{"compound": "wurtzite gallium nitride", "system": "Mg–Mg complex (Mg_Ga–Mg_Ga), charge -1, spin 1/2, about Cs symmetry, nucleus: Ga with 4 N at 1.92 to 1.97 Å, 4.53 Å from the atom with the most spin, mean of 2 alike", "method": "hybrid DFT (HSE06)", "remark": "the isotropic part lacks core polarization", "⁶⁹Ga principal hyperfine coupling constant (smallest in magnitude) [MHz]": -9.69, "gallium-69 hyperfine parameter along the principal axis of second-strongest coupling [MHz]": -13.1, "⁶⁹Ga A-tensor eigenvalue of largest magnitude [MHz]": -13.6}